Computed values

1. tetragonal WFe4 intermetallic (No. 87): r2SCAN+rVV10 (remark: doubtful) volume per atom 11.1 Å³ per atom
2. orthorhombic Fe2IrZn intermetallic (No. 65), spins up-up-down: rMS-RPBEl near-Fermi-level density of states (DOS, window half-width ≈ 0.4 eV) 0.761 states/eV per atom, spin polarization around the Fermi energy -13.08 %, maximum atom-resolved spin moment 2.700 Bohr magnetons, ΔE vs. the FM-start solution 58.73 meV per Fe atom
3. tetragonal niobium cobalt selenide NbCoSe2 (No. 115), +2.4% biaxial strain in the (001) plane: HSE06 hybrid DFT net magnetization 0.14 μ_B/atom
4. monoclinic GeInS3 (No. 12), at 1.5 GPa: SOGGA (remark: doubtful) directional harmonic mean hole mass ⟨1/mh*⟩⁻¹ 0.686 m0